| Crystal | Symmetry | System | Method | Remark | Result |
|---|---|---|---|---|---|
| clean GaAs(001)-c(4×4)β surface | - | reaction Te(C2H5)2(g) → TeC2H5* + C2H5* (dissociative adsorption) at the two atoms of one dimer (bare As and bare As), middle dimer of the dimer group, 1.28 nm² slab cell | rev-vdW-DF2//r2SCAN+rVV10 | not checked against measurements | adsorption energy before reaction (negative if bound) -0.64 eV; reaction energy (from the separated reactants to the product) -0.17 eV |
| BaO₃Ti | P4mm, no. 99 | tetragonal perovskite cell, (010) plane sheared in [101], only that shear stress nonzero | r2SCAN meta-GGA | in r2SCAN the structure is unstable, or nearly so, even before it's strained; the structure may change to another form before the highest stress; past the peak, where the crystal may have given way | strain normal to the plane (at 36.8% shear strain) 43.7 % |
| gas-phase ligand transfer Ti(N(CH₃)₂)4 + SiH₂I₂ -> Ti(N(CH₃)₂)3I + SiH₂IN(CH₃)₂ | - | - | transition-state theory with Eckart tunneling on ωB97M-V//ωB97X-D3(BJ) | not checked against measurements; part of the path wasn't followed, so the barrier may be higher; overstated, as the saddle lies below the reactants | log10 of the rate constant in cm³ molecule⁻¹ s⁻¹ (100 °C, high-pressure limit) -16.8; log10 of the rate constant in cm³ molecule⁻¹ s⁻¹ (200 °C, high-pressure limit) -16.9; log10 of the rate constant in cm³ molecule⁻¹ s⁻¹ (300 °C, high-pressure limit) -16.9; log10 of the rate constant in cm³ molecule⁻¹ s⁻¹ (400 °C, high-pressure limit) -16.9 |
| non-crystalline In–Ga–Zn oxide with [In]:[Ga]:[Zn] = 2:3:1 | - | O atom (bonded to 1 In and 2 Ga; 2.94 Å from the defect) at an O vacancy holding one H (charge +1; as H on metal; the missing O was bonded to 2 In and 2 Ga; nearest metals Ga at 1.9 Å, In at 2.3 Å, Ga at 2.5 Å, In at 2.8 Å and Ga at 3.6 Å) | r2SCAN meta-GGA | not checked against measurements; a learned potential made the glass; without the cell's charged background, about 0.2 eV higher per unit of positive charge; with the core hole its sign may differ | initial-state O 1s binding-energy shift (relative to its element's mean in the defect-free film) 0.05 eV; initial-state O 1s binding-energy shift (relative to the same atom without the defect) -0.04 eV |
| gas-phase ligand transfer Sb(N(CH₃)₂)3 + AlH₃ -> SbH(N(CH₃)₂)2 + AlH₂(N(CH₃)₂) | - | - | ωB97M-V//ωB97X-D3(BJ) | not checked against measurements | reaction enthalpy at 298 K -83.8 kJ/mol; Gibbs energy of reaction at 100 °C and 1 bar -93.3 kJ/mol; Gibbs energy of reaction at 200 °C and 1 bar -96.3 kJ/mol; Gibbs energy of reaction at 300 °C and 1 bar -99.4 kJ/mol; Gibbs energy of reaction at 400 °C and 1 bar -102.5 kJ/mol |
| near-interface N dangling bond back-bonded to three Ga for SiO₂ on polar Al₀.₂₅Ga₀.₇₅N faces | - | 0.9 Å into the Al0.25Ga0.75N from interface 2, the N face, (000-1), of Al0.25Ga0.75N against SiO2, total charge 0, reaction: N-H + H′2 → N-H′ + HH′ | HSE06 hybrid DFT | one path at one site in one model; not checked against measurements | forward barrier 2.52 eV; reverse barrier 2.52 eV; reaction energy (final less initial state) 0.00 eV |
| an antiparallel bilayer of CdI2-type PbCl2 sliding from AbC AcB to AbC BaC stacking | - | sites lettered from the bottom, anions in capitals | DFT-LDA | not checked against measurements; the LDA lacks long-range dispersion | interlayer binding energy 7.96 meV/Å² |
| elementary step cyclo[C(CH₃)(SiCl₂)CHCHCHCH]* → cyclo[C(CH₃)(SiCl)CHCHCHCH]* + Cl* on ScSi(010) (Sc/Si termination, lattice parameters c < a < b) | - | - | rev-vdW-DF2 | the saddle is mainly another motion than the bond's breaking; further bonds break past the saddle | Si-Cl distance in the transition state (breaking bond) 2.32 Å; magnitude of the transition state's imaginary frequency (rigid slab) 48 cm-1; net Bader charge on the adsorbate in the transition state -1.12 e |
| gas-phase addition reaction of WOF₄ with Si₂H₆ giving W(SiH₃O)(SiH₃)F₄ | - | - | CCSD(T)//ωB97X-D3(BJ) | not checked against measurements | reaction enthalpy at 298 K 20.3 kJ/mol |
| palladium in place of an titanium atom in amorphous TiB₂ | - | averaged over sites | PBEsol on r2SCAN geometries | not checked against measurements; a learned potential made the glass; some hops end in hardly any well; sites were chosen for an easy hop of the host's atom | barrier to hop into a neighbouring Ti vacancy 0.93 eV |
| W | Im-3m | randomly placed Sn atoms on W sites, 3.0 per 100 lattice sites, atoms at rest, averaged over directions | r2SCAN + Kubo-Greenwood on PBEsol geometries | spin-orbit coupling, which is left out, would probably raise it | residual resistivity 32.0 μΩ cm; residual resistivity per defect concentration 11 μΩ cm per % of sites |
| MgO | - | Rh_Mg center, charge +2, spin 1/2, about D4h symmetry, nucleus: O with 6 Mg at 2.09 to 2.13 Å, 3.62 Å from the atom with the most spin, mean of 8 alike | HSE06 hybrid DFT | - | isotropic ¹⁷O hyperfine coupling a -0.55 MHz; axial ¹⁷O hyperfine coupling b (A∥ = a + 2b) -0.58 MHz; quadrupole coupling eQVzz/h of ¹⁷O -0.11 MHz; net spin on the atom (in its Voronoi cell) 0.002 electrons; net p spin on the atom (in its PAW sphere) 0.002 electrons |
| uncovered (0001) face of cobalt | - | C atom (bonded to H and 2 C, and to Co of the surface; C-C 1.43 to 1.44 Å, C-surface Co 2.02 Å; one of 2 alike) of intact adsorbed PhSH, surface concentration Γ = 1.19 nm⁻² | r2SCAN on r2SCAN+rVV10 geometries | at best metastable, as a reacted form is lower | Bader charge of C (ground state) -0.10 e; Bader charge of C (with the core hole, counting its charge) -1.26 e; adsorbate's gain of Bader electrons with the core hole (which overstates the charge transfer) 0.91 |
| prereaction complex for the insertion IrCl₃(g) + SiF₂(g) → Ir(SiClF₂)Cl₂(g) | - | triplet state | ωB97X-D3(BJ) | - | entropy at 298 K and 1 bar relative to the separated reactants -166.1 J/(mol K); total Hirshfeld charge on the first reactant's atoms -0.27 e; net spin population on the first reactant's atoms 1.89 |
| hydroxylated hexagonal La2O3(0001), with 10.0 OH per nm² | - | band of the O-H stretch of weakly hydrogen-bonded OH bonded to three La (the higher in wavenumber of 2 such; 2 modes per cell) at the reacting site before the step O-H* + MoO2Cl2 → O-MoO2Cl* + HCl, 1.2 nm² cell | r2SCAN+rVV10 | one of several forms of this termination | mean length of the stretching bonds 0.962 Å; Cartesian force constant between the bond's two atoms (along the bond) 49.3 eV/Å²; hydrogen-bond length from H to O 2.44 Å |
| Si-rich hydrogenated amorphous silicon nitride (a-SiN:H, 13 at.% H, Si₅₂N₅₆H₁₆ supercell) | - | one N2 molecule, energetically preferred site in one glass model, centered 2.24 Å from the nearest atom of the unperturbed network, closest approach N–H at 2.14 Å | rev-vdW-DF2 on r2SCAN+rVV10 geometries | not checked against measurements; the glass is a bond-switching model; for the intact gas, which may also react with the glass | solution energy (from the free gas, negative if bound) 0.17 eV |
| a Si dangling bond (backed by two O and one Si) near the interface of SiO2 on Si0.75Ge0.25(110) strained to Si | - | 1.4 Å into the amorphous SiO2 from interface 1, total charge -1, reaction: Si-H → H in one of that atom's back bonds | HSE06 hybrid DFT | one path at one site in one model; the bonds that change differ from those named; the reactants have a lower arrangement; this method missed its lab check | energy of the initial state relative to the neutral passivated site alone and an electron at the conduction edge of Si0.75Ge0.25 2.61 eV |
| bare C54-TiSi2(001) | - | surface Ti atom (bonded to 7 Si, and to O of the adsorbate; level with the adsorbate-free surface's top heavy atom) beside intact adsorbed HCHO, coverage 0.64 per nm² | RPBE ΔSCF on r2SCAN+rVV10 geometries | its lab check passed, but had no case like this; the thin slab distorts; the surface is metastable, as it has a lower form | core-level Ti 2p3/2 binding-energy shift (relative to the substrate's own line) 0.54 eV |
| initially clean cubic TaN(100) after adsorption of 15.6 H atoms per nm² | - | removal of one surface atom as NH3(g), lateral cell area of 0.77 nm² | RPBE//r2SCAN+rVV10 | not checked against measurements; a rebuilt layer, which a real surface needn't reach; an upper bound; r2SCAN+rVV10's magnetism here may be an artefact; the slab may be too thin; the starting surface has a lower form | removal energy (at the easiest site found, with any ligands taken from the surface) 4.35 eV |
| galena (PbS) | Fm-3m | Zr on Pb's site | DD-RSH-CAM | - | distance from the Zr atom to its nearest neighbour, S (charge +2) 2.58 Å; displacement of the Zr atom from the lattice site (charge +2) 0.00 Å |
| GaInO₄Zn | P2/m, no. 10 | Zn_Ga-v_Ga, cation-ordered cell, M = 0 μB at charge -2, M = 1 μB at charge -3, metastable structure in charge state -2 | HSE06 hybrid DFT | one charge is never the lowest (negative U); may be a broken-symmetry spin state; the pair isn't bound at some charges; such energies were too low in their lab check | vertical emission energy if radiative (electron capture at charge -2) 0.26 eV; vertical photoionization energy (electron release from charge -3) 2.25 eV; vertical emission energy if radiative (hole capture at charge -3) 0.77 eV; vertical photoionization energy (hole release from charge -2) 2.76 eV |
| uncovered (111) face of iridium | - | N atom (in C8H20N2Si; bonded to H, C and Si) of reacted SiH2(NHtBu)2 (split into C8H20N2Si (on Ir) and 2 × H (on Ir)), surface concentration Γ = 0.63 nm⁻² | r2SCAN ΔSCF on r2SCAN+rVV10 geometries | its lab check passed, but had no case like this; other products may be lower | core-level N 1s binding energy (from the Fermi level, calibrated to one measured line) 397.69 eV |
| amorphous In-Ga oxide (In:Ga = 1:5) | - | O atom (bonded to 2 In and 2 Ga; to 1 In and 2 Ga without the defect; 2.43 Å from the defect) at interstitial H (charge -1; as H on metal; nearest metals Ga at 1.6 Å, Ga at 2.3 Å, Ga at 2.4 Å, Ga at 2.8 Å and Ga at 3.0 Å) | r2SCAN meta-GGA | not checked against measurements; a learned potential made the glass; usually not the lowest form at this charge; without the cell's charged background, about 0.2 eV higher per unit of positive charge; with the core hole its sign may differ | initial-state O 1s binding-energy shift (relative to its element's mean in the defect-free film) -0.53 eV; initial-state O 1s binding-energy shift (relative to the same atom without the defect) -0.20 eV |
| m-HfO₂ | - | Mg_Hf-N_O, charge 0, spin 1/2, on the O site with 3 Hf at a mean 2.08 Å, about C1 symmetry, nucleus: Hf with 6 O at 2.09 to 2.19 Å and 1 N at 2.21 Å, 2.21 Å from the atom with the most spin | DD-PBE0 on HSE06 geometries | the isotropic part lacks core polarization | isotropic ¹⁷⁷Hf hyperfine coupling a -23.8 MHz; axial ¹⁷⁷Hf hyperfine coupling b (A∥ = a + 2b) -0.87 MHz |
| amorphous In-Ga-Zn oxide (In:Ga:Zn = 1:1:2) | - | Zn atom (bonded to 4 O; 3.07 Å from the defect) at an O vacancy (charge 0; the missing O was bonded to 2 Ga and 1 Zn; nearest metals Zn at 1.5 Å, Ga at 1.8 Å, Ga at 2.1 Å, Zn at 3.1 Å and Zn at 3.3 Å) | r2SCAN meta-GGA | not checked against measurements; a learned potential made the glass; includes a lasting rearrangement of the glass; with the core hole its sign may differ | initial-state Zn 1s binding-energy shift (relative to its element's mean in the defect-free film) -0.12 eV; initial-state Zn 1s binding-energy shift (relative to the same atom without the defect) 0.00 eV |
| bare InP(110) | - | reaction NH3 → NH2* + H* (dissociative adsorption), 1.47 nm² cell | ωB97M-V//r2SCAN+rVV10 | not checked against measurements | adsorption energy before reaction (negative if bound) -1.26 eV; reaction energy (from the separated reactants to the product) 0.59 eV; reaction energy (from the separated reactants to the product, at the best site found) -0.19 eV |
| second transition state in the aqueous cleavage of the Hf-N bond of Hf(OH)3-NHHf(OH)3 (a cluster model of the oxidised surface of a nitride of Hf) by HF with H3O⁺ | - | 3 further explicit waters, etchant at 1 mol/L, its parts already together, a path on which the metal first binds the new group; at this point: Hf-N breaks and H transfer | ωB97M-V/SMD//B3LYP-D4 | - | Hf-N Wiberg bond order (bond to the leaving group) 0.13; intrinsic atomic orbital charge on the central Hf 1.78 e; intrinsic atomic orbital charge on the leaving N -0.99 e |
| missing oxygen atom near the interface of o-HfO₂(100) on a-SiO₂ | - | site 4.5 Å deep in the orthorhombic HfO₂ layer from interface 2, bound to 3 Hf atoms | HISS | one site in one model; the same calculation in HSE06 missed its lab check | effective correlation energy U (charge +1) 0.56 eV; effective correlation energy U (charge 0) 1.40 eV; effective correlation energy U (charge -1) 0.02 eV |
| S diffusion into the Ta(110) surface | - | 1.6 S/nm², most stable site at depth ≤ 2.15 Å → most stable site at 2.15–4.3 Å depth | BEEF-vdW + harmonic transition-state theory on rescaled rev-vdW-DF2 geometries and vibrations | not checked against measurements; a host atom moved far off its site; the saddle leads to a state with a displaced host atom | log10 of the rate constant in s⁻¹ (200 °C) -7.4; log10 of the rate constant in s⁻¹ (300 °C) -3.8; log10 of the rate constant in s⁻¹ (400 °C) -1.4 |
| rutile-phase GeO₂ (space group P42/mnm) with 1.04% of the O atoms replaced by F (7.5×10²⁰ cm⁻³) | - | periodically doped with neutral impurities, r2SCAN cell parameters from before doping, excluding SOC | TASK on r2SCAN geometries | not checked against measurements | dopant scattering potential for electrons (rms matrix element times cell volume, between states 0.62 Å⁻¹ apart and 1.07 eV from the band edge) 68 eV Å³ |
| elementary step *H₂O₂ → 2 *OH on Mo(110) in the presence of 12.5 preadsorbed CO species per nm² | - | simulation cell of 1.12 nm² in the surface plane | RPBE//rev-vdW-DF2 | no saddle was found on the path | energy of the proposed path's top above the separately adsorbed products 4.22 eV |
| La:HfO₂ in the antipolar Pbca phase with 6.25% cation-site substitution and compensating vacancies on 1.56% of the O sublattice, dopants filling adjacent polar-phase (010) cation planes in turn | - | relaxed lattice, Hf₃₀La₂O₆₃ simulation cell | r2SCAN+rVV10 | - | volume per cation site 33.58 Å³ |